First-principles data

| Compound | Space group | Method | Result | measured |
|---|---|---|---|---|
| Cu<sub>2</sub>GeTe<sub>3</sub> (copper germanium telluride) | No. 44 | r2SCAN+rVV10 | calculated density 6.11 g/cm3; ΔE vs. competing phases 15 meV per atom; cohesive energy per atom 3.40 eV atom⁻¹; density of states at the Fermi level 0.15 per eV per atom | Cu2GeTe3 (tetragonal): density = 5.95 g/cm³ |
| Th3CdN | Pm-3m | r²SCAN | calculated density 10.89 g/cm3; cohesive energy per atom 5.45 eV atom⁻¹; density of states at the Fermi level 0.931 per eV per atom | - |
| AgI (silver iodide) | No. 156 | r2SCAN+rVV10 | total magnetic moment per atom 0.00 μB per atom | - |
| Ca<sub>2</sub>N (dicalcium nitride) | No. 166 | GGA-PBEsol | calculated density 2.25 g/cm3; density of states at the Fermi level 0.30 per eV per atom | - |
| Y2CBr2 | R-3m | r2SCAN+rVV10 | volume 23.6 Å3/atom | - |
| TlGe<sub>3</sub>AsSe<sub>5</sub> | No. 1 | r²SCAN | clamped-ion dielectric permittivity ε(∞) 8.88 | - |
| RaSr | Pm-3m | r²SCAN | volume 64.6 Å3/atom | - |
| ThPo<sub>2</sub>O<sub>6</sub> | No. 71 | r²SCAN | volume 13.9 Å3/atom | - |
| AlCuGeSe<sub>4</sub> | No. 82 | r2SCAN+rVV10 | total magnetic moment per atom 0.00 μB per atom | - |
| ZnMg<sub>2</sub>TeO<sub>6</sub> | No. 73 | r²SCAN | E<sub>f</sub> -2.02 eV atom⁻¹ | - |
| AuCu<sub>2</sub>K<sub>3</sub>As<sub>2</sub> | No. 12 | r2SCAN+rVV10 with independent particles and HSE06's gap | ε<sub>∞</sub> (IPA) 7.83; variation of the optical absorption onset with polarisation 0.91 eV; theoretical maximum solar cell efficiency for a film 500 nm thick 26.9 %; α(589 nm) 6.75 per μm | - |
| CdNa<sub>2</sub>Cl<sub>4</sub> | No. 55 | r2SCAN+rVV10 | pressure coefficient of the mean refractive index 12.46 10⁻³ per GPa; highest photoelastic stress coefficient 7.5 per TPa; highest AO figure of merit for longitudinal acoustic waves 6.35 10⁻¹⁵ s³/kg; max. Brillouin FOM (n⁷p²/ρv) 131.7 10⁻⁹ m² s/kg | - |